First-principles data

an O vacancy with added F near the interface of orthorhombic Hf0.5Zr0.5O2(100) on amorphous Al2O3, 0.7 Å into the amorphous Al2O3 from interface 1 | HISS (remark: one site in one model; shallow levels aren't counted) | stable charge across the gap of orthorhombic Hf0.5Zr0.5O2: 1 e